Simulation summary

compound & symmetry & method & remark & E$_{form}$ [eV per atom] \\
\hline
AlInMgO$_4$ & R3m & AM05 & doubtful: it includes the strain energy of another functional's geometry & -2.35 \\
Mo$_2$NbPtSe$_8$ & Pmm2 & DFT-LDA & doubtful: it includes the strain energy of another functional's geometry & -0.52 \\
LiYPdGe & F-43m & DFT (PBEsol) & - & -0.77 \\
CuNiSn & P4/nmm & WC & doubtful: it includes the strain energy of another functional's geometry & -0.12 \\